First-principles data

crystal & case & theory & remark & result \\
\hline
amorphous InGaZnO4 & metal with a share of the trapped electrons at interstitial H (charge -1; with two electrons trapped on metals) & r2SCAN ΔSCF & not checked against measurements; a learned potential made the glass; some sites may ionize in a larger cell; some sites include a lasting rearrangement of the glass; most sites are probably less stable than at charge +1 & 1σ scatter in ΔE$_{B}$(Ga 2p) over 18 sites where the atom is Ga 0.24 eV \\
a-InGaZnO (In:Ga:Zn = 1:4:1) & nearest metal to an H on metal at interstitial H (charge -1) & HSE06 ΔSCF on r2SCAN geometries & not checked against measurements; a learned potential made the glass; some sites include a lasting rearrangement of the glass; most sites probably have a lower form & 1σ scatter in ΔE$_{B}$(Ga 2p) over 6 sites where the atom is Ga 0.19 eV \\